Simulation summary

One impact of a neutral 25 eV Xe atom on Si(100)-2×1 fully covered by Br-Si-Si-Br dimers (θ = 0°, impact point 0.1 Å from the uppermost Si atom, impact parameter 0.77 Å to an Br at +2.1 Å and 0.10 Å to an Si at 0 Å relative to the top, T$_{s}$ = 0 K, depth positive below the highest host atom, negative above) was studied in r²SCAN molecular dynamics (remark: one trajectory, not a mean), where its projectile kinetic energy at 66.7 fs equals 4.44 eV, its projectile kinetic energy at 94.6 fs equals 2.20 eV, its projectile kinetic energy at 219.3 fs equals 0.11 eV, its projectile kinetic energy at 345.3 fs equals 0.40 eV, its projectile kinetic energy at 513.3 fs equals 1.30 eV and its projectile kinetic energy at 633.3 fs equals 1.79 eV.